Calculated properties

| Compound | Case | Theory | Remark | Coulomb screening factor for atoms 0.25 Å apart | Coulomb screening factor for atoms 0.3 Å apart | Coulomb screening factor for atoms 0.35 Å apart | Coulomb screening factor for atoms 0.4 Å apart | Coulomb screening factor for atoms 0.45 Å apart | Coulomb screening factor for atoms 0.5 Å apart |
|---|---|---|---|---|---|---|---|---|---|
| neutral Ti atom interacting with a neutral Sb atom in vacuum | lowest-energy electronic solution found, interaction potential in units of the bare nucleus–nucleus Coulomb energy | scalar-relativistic r2SCAN | not checked against measurements | 0.177 | 0.137 | 0.108 | 0.0863 | 0.0704 | 0.0583 |